DFT (PBEsol) predicts that PtSrTeO$_6$ (P312) has a C13 of 61.80 GPa, a C33 of 109.8 GPa, a C44 of 42.71 GPa, a Hill-averaged Poisson ratio of 0.308, a speed of sound (longitudinal, polycrystalline) of 5.004 km s⁻¹ and an isotropic aggregate V$_S$ of 2.638 km s⁻¹. DFT (PBEsol) gives a neutral vacant Ti site (next to 6 Ti and 8 W) in WTi (Pmmn) (periodic cell with 32 atoms) a N(E) within ~0.4 eV of E$_F$ of 1.201 states/eV per atom.